Computed values

zinc blende BP [F-43m, No. 216], boron-site carbon, zero net charge, N↑ − N↓ = 1 by GGA-PBEsol (remark: from a small supercell, whose images affect the defect strongly; sensitive to a small gap between the defect's levels) → C–P stretching force constant for the 4 nearest P neighbors 5.7 eV/Å²